Computed values

1. (0001) slab in vacuum with 7 cation layers cleaved from bulk wurtzite ZnO (space group P6_3mc), 2×2 cell, with 2 × (OH⁻ added on the positive face and H⁺ added on the negative face), doped with 1 In for Zn and 1 N for O per 36 Å² cell, dopants in the outermost cation layer at the polarization's positive face: one-shot HSE06 on r²SCAN+rVV10 orbitals and geometries (remark: not checked against measurements) solution energy (taking up bixbyite In2O3 and NH3 and giving off wurtzite ZnO and H2O) 1.170 eV per In
2. Al(111) with no preadsorbed species, band of the C-H stretch of CH bonded to Al and two C (mixed with the C-H stretch of CH bonded to two C; one mode per cell) at the reacting site after the step RuCp2 → Ru(C5H5)* + C5H5*, supercell cross-section 1.1 nm²: rev-vdW-DF2 (remark: not checked against measurements; the product may have lower forms) IR intensity per cell from the dynamic dipole normal to the surface 0.0 km/mol
3. nickel [Fm-3m], freestanding 0.49 nm thick membrane with (110) surface orientation, made, conduction along [1-10] at 300 K, 4 atomic planes thick: GGA-PBEsol (remark: not checked against measurements) ballistic electrical conductance per unit transverse length 10.4 G₀/nm, ballistic Landauer conductance per cross-sectional area G/A 1.64 ×10¹⁵ S/m², ratio of ballistic conductance per cross-sectional area to that of the bulk 0.861, conductivity normalised by its bulk value at the same constant τ 0.831, percentage of ballistic conductance carried by majority-spin electrons 33 %
4. TaN [P-6m2], dissolved Pt, rich limits set by the pure elements or spontaneous vacancies, ignoring other compounds: PBEsol on r²SCAN geometries (remark: the same calculation in r2SCAN missed its lab check; this route is in doubt) Q (V_N mechanism, equilibrium, Ta-rich, from the most stable site) 8.29 eV, activation energy for N-vacancy-mediated diffusion at equilibrium under N-rich conditions, referenced to the most stable site 16.30 eV
5. elementary step CH<sub>4</sub>* → CH<sub>3</sub>* + H* on the CH<sub>3</sub>-precovered (7.4 per nm²) Si-terminated Mo<sub>3</sub>Si(110) surface, cell cross-section 1.35 nm^2: harmonic transition-state theory on r²SCAN+rVV10//rev-vdW-DF2 (remark: the same calculation in rev-vdW-DF2 missed its lab check on clean surfaces' barriers; the layer rearranges into a lower form than its reference; the layer has a lower arrangement that the search missed; the barrier may be too high, as the path starts above the reactants' lowest state; the layer rearranges into a higher form than its reference, and a lower one may exist) log10 of the reverse rate constant in s⁻¹ at 300 °C, per site at unit coverages 9.2
6. monoclinic zirconium(IV) oxide [P2<sub>1</sub>/c], diffusion of interstitial iron, path: the lowest for long-range travel within one plane, charge 0: GGA-PBEsol (remark: not checked against measurements) E<sub>m</sub> 2.22 eV, ΔV<sub>m</sub> (> 0 if the migration barrier rises under compression) 6.6 Å3
7. a-GaZnO (Ga:Zn = 1:5), Ga atom (bonded to 4 O; 3.70 Å from the defect) at an O vacancy holding two H (charge 0; as two H on metals; the missing O was bonded to 4 Zn; nearest metals Zn at 1.6 Å, Zn at 2.1 Å, Zn at 2.1 Å, Zn at 2.7 Å and Zn at 3.5 Å): LAK on r²SCAN geometries (remark: such values missed their lab check; a learned potential made the glass; includes a lasting rearrangement of the glass) C_Q(⁷¹Ga) 8.5 MHz
8. clean AlAs(001)-c(4×4)β, reaction H2S(g) → SH* + H* (dissociative adsorption) at the two atoms of one dimer (bare As and bare As), central dimer of the block, 1.28 nm² supercell: rev-vdW-DF2//r²SCAN+rVV10 (remark: not checked against measurements) binding energy of the reactant to the surface (negative if bound) -0.20 eV, reaction energy ΔE (separated reactants → product) 0.77 eV